Calculated properties

crystal; symmetry; system; theory; remark; result
Al2SiO5/GaN(0001); -; "Ga dangling bond (backed by three N) with added Cl (charge +2; at the interface at the Ga face (0001) of GaN; nearest its centre are Cl at 1.2 Å, Ga at 1.2 Å and O at 2.1 Å) in a stack"; PBEsol on HSE06 geometries; "atoms' shifts narrowly missed their lab check; one small model of the interface; includes a wider rearrangement of the stack; atoms move off their sites"; "initial-state Ga 2p binding energy shift due to the defect, for a single atom 4.0 Å from the defect centre 0.58 eV; average initial-state Ga 2p BE shift due to the defect for 2 atoms 4.1 Å from its center 0.60 eV; initial-state N 1s binding energy shift due to the defect, for a single atom 4.2 Å from the defect centre 0.59 eV; initial-state O 1s binding energy shift due to the defect, for a single atom 4.3 Å from the defect centre 1.34 eV"
adsorbed chlorine atom on freestanding single-layer WS2 (2H phase) under a biaxial tensile strain of 2%; -; -; rev-vdW-DF2; not checked against measurements; ΔHf(q = 0) vs Cl2 gas 0.46 eV
(Y, F) co-substituted perovskite SrZrO3 (1 Y on Zr sites and 1 F on O sites per 8 formula units); -; lowest-energy configuration found, zero stress, space group P1; r2SCAN+rVV10; not checked against measurements; "fractional contribution of oxygen to the valence band edge 0.86; fractional contribution of yttrium to the valence band edge 0.10; Zr-projected weight of the conduction band edge 0.87; Sr-projected weight of the conduction band edge 0.07; O-projected weight of the conduction band edge 0.06"
hexagonal La2O3 with a bare (0001) surface; -; "C atom (bonded to 3 F and C; one of 2 alike) of intact adsorbed hexafluoroacetylacetone (enol), coverage = 0.83/nm2"; r2SCAN ΔSCF on r2SCAN+rVV10 geometries; not checked against measurements; initial-state part of the C 1s shift (relative to C bonded to 3 F and C in gaseous Hhfac, a mean over 2 such atoms) -1.04 eV
α-cristobalite SiO2(101) with 4.9 single silanols per nm²; -; band of the C-H stretch of CH bonded to two C and Hf (5 modes per cell) at the reacting site before the step O-Hf(C5H5)(NMe2)(OH)* + H2O → O-Hf(C5H5)(OH)2* + HNMe2 (earlier: HfCp(NMe2)3 binds at O-H and loses NMe2 as HNMe2, then H2O replaces the grafted group's NMe2 with OH, releasing HNMe2), 1.6 nm² cell; r2SCAN+rVV10; such values missed their lab check in r2SCAN+rVV10; "harmonic vibrational frequency (intensity-weighted average) 3221 1/cm; 0→1 transition wavenumber (Morse oscillator estimate) 3096 1/cm; harmonic vibrational frequency upon H-to-D isotopic substitution 2391 1/cm"
wurtzite AlN; P63mc; Mg on Al's site next to Sc on Al's site, charge 0, spin 1/2, about Cs symmetry, nucleus: Sc with 4 N at 2.04 to 2.05 Å, part of the defect, 4.98 Å from the atom with the most spin; r2SCAN on HSE06 geometries; not checked against measurements; eQV_zz/h at the ⁴⁵Sc nucleus -9.85 MHz
PdSi; Pnma, orthorhombic; one excess Si atom, on a Pd site, having kicked out the Pd atom; RPBE + defect scattering theory; "not checked against measurements; less reliable, as a host atom has left its site"; Δρ0,avg/c in the dilute limit 38.9 μΩ cm per at.%
4H-SiC(000-1), with one H on each top C atom, after adsorbing 3.1 HF per nm²; -; 0.98 nm² cell; r2SCAN+rVV10; "a rebuilt layer, which a real surface needn't reach; on the hexagonally stacked one of this polytype's two terraces"; number of cleaved back bonds in the supercell 3
h-BN; P63/mmc, hexagonal; nitrogen-on-boron antisite, at the measured lattice, charge -1, spin 1/2, about Cs symmetry, nucleus: B with 3 N at 1.44 to 1.46 Å, 4.45 Å from the atom with the most spin, mean of 2 alike; DD-PBE0 on HSE06 geometries; a lower, rearranged state exists; "a_iso(¹¹B) 1.62 MHz; b(¹¹B) (A∥ = a + 2b) 0.38 MHz; ¹¹B quadrupolar coupling constant CQ 3.67 MHz; net spin within the atom's Voronoi cell 0.001 electrons"
ligand-exchange equilibrium [Ge(C6H4O2)(OH)3]⁻ + C6H6O2 ⇌ [Ge(C6H4O2)2(OH)(H2O)]⁻ + H2O in water; -; ligand, in any protonation state: catecholate; ωB97M-V/SMD//B3LYP-D4 with no outer waters; not checked against measurements, and ωB97M-V/SMD's mean absolute error on binding constants is 9.3 log units; "decimal logarithm of the equilibrium constant K at 25 °C 1.4; standard Gibbs free energy change for the reaction at 25 °C -8.2 kJ mol⁻¹"
interstitial oxygen near the interface between amorphous HfO2 and the underlying amorphous InGa3Zn2O8; -; located 2.5 Å from interface 1 within a-HfO2, at q = +2 bonded to 2 Hf + 1 O, at q = -2 bonded to 3 Hf + 1 Zn; HSE06; "one site in one model; the defect moves or rebonds away from this site"; "net spin magnetic moment in charge state +1 1 μB; distance from the O atom to its nearest bonded neighbor, Zn, in the +1 charge state 1.959 Å; partial charge of the oxygen atom from intrinsic atomic orbitals, charge state +1 -0.91 e; largest atomic Hirshfeld spin population, on O, charge state +1 0.49 μB"
reactant complex of the gas-phase protolysis Rh(EtCp)(cod) + HCOOH → Rh(HCOO)(cod) + EtCpH; -; "singlet; EtCpH: 1-ethylcyclopentadiene, cod: 1,5-cyclooctadiene"; ωB97X-D3(BJ); -; "Rh–C distance (bond broken in the reaction) 2.20 Å; Rh-C MBO (bond broken on reaction) 1.84; H–O distance (bond broken in the reaction) 0.99 Å; H-O MBO (bond broken on reaction) 0.86; d(Rh–O) for the bond formed by the reaction 3.49 Å; MBO of the Rh–O bond that forms in the reaction 0.00"